Calculated properties

[r²SCAN] Y3Gd4LaO8Te2F4 [Amm2] (remark: the magnetic order is undecided): maximum atomic magnetic moment μ_max = 6.86 Bohr magnetons, magnetization = 0.00 T, energy change from FM to the most stable non-FM ordering = -3 meV per magnetic atom
[r²SCAN+U] Cr3Fe2Ag3Li4O16 [R3m]: maximum atomic magnetic moment μ_max = 3.75 Bohr magnetons, magnetization = 0.04 T, absolute value of the spin polarization at EF = 100 %, energy change from FM to the most stable non-FM ordering = -140 meV per magnetic atom